Computed values

When InAl4P3As2 (space group R3m) is calculated with DFT-PBE, the m_e* is 0.35 m_0. When InBSb2 (space group R3) is calculated with HSE06+D3(BJ), the theoretical E_gap is 0.00 eV.